DFT results

lithium lanthanum sulfide (LiLaS2) in P3m1
functional: r2SCAN+rVV10
net magnetic moment: 0.00 μB/atom

sodium lithium tantalum oxide (NaLiTa2O6) in P42/nmc
functional: DFT-r2SCAN
net magnetic moment: 0.00 μB/atom

LiYPb in F-43m
functional: DFT-r2SCAN
net magnetic moment: 0.00 μB/atom

zirconium fluoride (Zr7F26) in Ibam
functional: DFT-r2SCAN
remark: the magnetic order is undecided
net magnetic moment: 0.00 μB/atom

In3Ta3O6(BO3)2 in P31m
functional: DFT-r2SCAN
net magnetic moment: 0.00 μB/atom

neodymium tantalum oxide (Nd3TaO7) in C2221
functional: DFT-r2SCAN
remark: 4f moments left out
net magnetic moment: 0.00 μB/atom

Y2MgCd2 in I4/mmm
functional: DFT-PBE
net magnetic moment: 0.00 μB/atom

barium sulfide (BaS3) in P21212
functional: r2SCAN+rVV10
net magnetic moment: 0.00 μB/atom

LiSn in Pmma
functional: r2SCAN+rVV10
net magnetic moment: 0.00 μB/atom

MgIn2Te4 in I-42m
functional: r2SCAN+rVV10
net magnetic moment: 0.00 μB/atom

Cs2PbVBr6 in Fm-3m
functional: r2SCAN+U+rVV10
net magnetic moment: 0.00 μB/atom

LiBaGe2 in Pnma
functional: DFT-r2SCAN
net magnetic moment: 0.00 μB/atom

barium rhenium oxide (BaRe2O8) in I4/m
functional: DFT-r2SCAN
net magnetic moment: 0.00 μB/atom

Tl5(HPO3)(PO4) in P1
functional: r2SCAN+rVV10
net magnetic moment: 0.00 μB/atom

yttrium aluminum germanide (YAlGe) in P-6m2
functional: DFT-r2SCAN
net magnetic moment: 0.00 μB/atom

InPS4 in I-4
functional: r2SCAN+rVV10
net magnetic moment: 0.00 μB/atom

cesium gallium iodide (CsGaI4) in I-42m
functional: r2SCAN+rVV10
net magnetic moment: 0.00 μB/atom

barium gallium selenide (Ba5Ga2Se8) in Cmce
functional: r2SCAN+rVV10
net magnetic moment: 0.00 μB/atom

GaGeSbO6 in P312
functional: DFT-HSE06
net magnetic moment: 0.00 μB/atom

TlOCl in Pmmn
functional: HSE06+D3
net magnetic moment: 0.00 μB/atom

calcium zinc tin oxide (CaZnSn2O6) in R3
functional: DFT-r2SCAN
net magnetic moment: 0.00 μB/atom

indium aluminum sulfide (InAlS2) in I-42d
functional: DFT-HSE06
net magnetic moment: 0.00 μB/atom

BiSb(AsO4)2 in Pm
functional: DFT-r2SCAN
net magnetic moment: 0.00 μB/atom

Zr2AlC MAX phase in P63/mmc
functional: r2SCAN+rVV10
net magnetic moment: 0.00 μB/atom